{"compound": "Ca2Ge3Pd6 (10-10)", "space_group": "P-62m", "system": "d_slab = 18.9 Å", "method": "r²SCAN", "mean nearest-neighbour distance [angstrom]": 2.544, "film thickness t from the outermost nuclear positions [angstrom]": 17.72, "separation of the closest pair of atoms [angstrom]": 2.422}